Relaxed structures from a DFT study of a free-standing (110) film of 4 cation layers cut from polar orthorhombic (Pca21) HfO2; polar axis c, bare

They can include metastable forms, forms that only their symmetry keeps from distorting, and reference structures, such as a clean host or a free molecule. Many lattices were held, and may come from another functional. Learned potentials proposed many of the starting structures, and made any amorphous part.

A film (8 Hf and 16 O atoms), relaxed in r2SCAN+rVV10:
24
Lattice="5.0381 0 0 0 7.2419 0 0 0 19.6" pbc="T T F"
O 4.698 1.649 6.986
O 2.028 1.65 7.036
O 2.028 5.271 7.036
O 4.698 5.27 6.986
Hf 0.774 3.46 7.364
Hf 0.774 7.081 7.364
Hf 3.345 1.65 8.523
Hf 3.345 5.271 8.523
O 4.424 3.46 8.784
O 4.424 7.081 8.784
O 1.992 3.461 8.944
O 1.992 7.081 8.944
O 2.986 1.65 10.656
O 2.986 5.271 10.656
O 0.554 1.65 10.814
O 0.554 5.271 10.814
Hf 1.635 3.46 11.076
Hf 1.635 7.081 11.076
Hf 4.206 1.65 12.235
Hf 4.206 5.271 12.235
O 0.284 3.461 12.614
O 2.953 3.46 12.562
O 0.284 7.082 12.614
O 2.953 7.081 12.562
